[r²SCAN] additional titanium atom in the amorphous NbN matrix, initially placed in the largest voids and relaxed, averaged over sites (remark: this method missed its lab check; a learned potential made the glass; some hops end in hardly any well; the glass settled further at some sites; single hops understate the barrier to diffusion): lowest single-hop migration barrier = 1.46 eV, dissolution energy at the saddle point of the lowest-barrier hop, relative to bulk Ti = 0.03 eV
[RPBE on r²SCAN geometries] additional iridium atom in the amorphous Ni55W45 matrix, initially placed in the largest voids and relaxed, averaged over sites (remark: the same calculation in r2SCAN missed its lab check; a learned potential made the glass; single hops understate the barrier to diffusion): lowest single-hop migration barrier = 2.00 eV
[PBEsol on r²SCAN geometries] additional bismuth atom in the amorphous TaN matrix, initially placed in the largest voids and relaxed, averaged over sites (remark: the same calculation in r2SCAN missed its lab check; a learned potential made the glass; other atoms move most in some hops; single hops understate the barrier to diffusion): lowest single-hop migration barrier = 3.02 eV, dissolution energy at the saddle point of the lowest-barrier hop, relative to bulk Bi = 5.02 eV
[RPBE on r²SCAN geometries] an extra Ti atom in amorphous MoN, relaxed from the largest voids, mean over sites (remark: the same calculation in r2SCAN missed its lab check; a learned potential made the glass; single hops understate the barrier to diffusion): lowest single-hop migration barrier = 1.33 eV, dissolution energy at the saddle point of the lowest-barrier hop, relative to bulk Ti = -0.44 eV
[r²SCAN] additional silver atom in the amorphous Cu50Ta50 matrix, initially placed in the largest voids and relaxed, averaged over sites (remark: this method missed its lab check; a learned potential made the glass; single hops understate the barrier to diffusion): lowest single-hop migration barrier = 1.28 eV
[PBEsol on r²SCAN geometries] additional tantalum atom in the amorphous Ru50Ta50 matrix, initially placed in the largest voids and relaxed, averaged over sites (remark: the same calculation in r2SCAN missed its lab check; a learned potential made the glass; single hops understate the barrier to diffusion): lowest single-hop migration barrier = 1.29 eV
[r²SCAN] additional tungsten atom in the amorphous Ta4N matrix, initially placed in the largest voids and relaxed, averaged over sites (remark: this method missed its lab check; a learned potential made the glass; single hops understate the barrier to diffusion): lowest single-hop migration barrier = 2.30 eV, dissolution energy at the saddle point of the lowest-barrier hop, relative to bulk W = 3.05 eV
[r²SCAN] additional gold atom in the amorphous TaN matrix, initially placed in the largest voids and relaxed, averaged over sites (remark: this method missed its lab check; a learned potential made the glass; a lower path may be missing; single hops understate the barrier to diffusion): lowest single-hop migration barrier = 3.05 eV, dissolution energy at the saddle point of the lowest-barrier hop, relative to bulk Au = 3.90 eV
[RPBE on r²SCAN geometries] additional copper atom in the amorphous TaC matrix, initially placed in the largest voids and relaxed, averaged over sites (remark: the same calculation in r2SCAN missed its lab check; a learned potential made the glass; other atoms move most in some hops; the glass settled further at some sites; single hops understate the barrier to diffusion): lowest single-hop migration barrier = 1.20 eV, dissolution energy at the saddle point of the lowest-barrier hop, relative to bulk Cu = 1.23 eV
[PBEsol on r²SCAN geometries] additional aluminum atom in the amorphous Ti42Si8N50 matrix, initially placed in the largest voids and relaxed, averaged over sites (remark: the same calculation in r2SCAN missed its lab check; a learned potential made the glass; single hops understate the barrier to diffusion): lowest single-hop migration barrier = 1.25 eV, dissolution energy at the saddle point of the lowest-barrier hop, relative to bulk Al = 0.67 eV
[PBEsol on r²SCAN geometries] additional gold atom in the amorphous Ni50Zr50 matrix, initially placed in the largest voids and relaxed, averaged over sites (remark: the same calculation in r2SCAN missed its lab check; a learned potential made the glass; other atoms move most in some hops; single hops understate the barrier to diffusion): lowest single-hop migration barrier = 1.18 eV
[RPBE on r²SCAN geometries] additional ruthenium atom in the amorphous Ti42C17N41 matrix, initially placed in the largest voids and relaxed, averaged over sites (remark: the same calculation in r2SCAN missed its lab check; a learned potential made the glass; single hops understate the barrier to diffusion): lowest single-hop migration barrier = 1.37 eV, dissolution energy at the saddle point of the lowest-barrier hop, relative to bulk Ru = 2.27 eV